First-principles data

With DFT (PBE), we obtain for the NiSi (001) surface (Pmmn) (d_slab = 9.4 Å) a D(E) averaged from about 0.2 eV below to about 0.2 eV above E_F of 0.469 states/eV per atom.